With r2SCAN+rVV10, we obtain for a top In atom (originally bonded to 6 F) carrying 1 acac (the surface has 1 F fewer) on (01-12) surface of InF₃ (1.17 nm² surface cell) a Bader charge of the In atom of 2.21 e, a total Bader charge of the ligands of -0.61 e, an outward displacement of the In atom of -0.03 Å, a length of the In atom's shortest bond to the surface of 2.05 Å and a number of the In atom's remaining bonds to the surface of 5.
With r2SCAN+rVV10, we obtain for a top In atom (originally bonded to 5 O) carrying 2 CF3COO (the surface has 2 H on its O atoms) on adsorbate-free In₂O₃(111) (bixbyite) (1.78 nm² surface cell) (remark: a state may be metastable) a Bader charge of the In atom of 2.01 e, a total Bader charge of the ligands of -1.53 e, an outward displacement of the In atom of 0.64 Å, a length of the In atom's shortest bond to the surface of 2.09 Å and a number of the In atom's remaining bonds to the surface of 4.